Simulation summary

r2SCAN meta-GGA run on Yb-Co-Ga compound YbCo2Ga2 in I4/mmm, -3% biaxial strain in the (001) plane (remark: doubtful: the average over energy may be far from the value at the Fermi level itself, and can even change the other way) finished: density of electronic states g(E) within roughly 0.2 eV on either side of the Fermi level = 1.868 states/eV per atom
HSE06 hybrid DFT run on Fe-Sn-Al compound Fe7SnAl4 in P-3m1 (remark: doubtful) finished: ΔHf = -0.1 eV per atom
vdW-DF2 run on C14H20MnN2O10 in P-1 finished: net magnetization = 0.1 μ_B/atom
r2SCAN+rVV10 run on niobium silicide (NbSi2) in P6/mmm finished: ΔE relative to P6422 = 509.6 meV/atom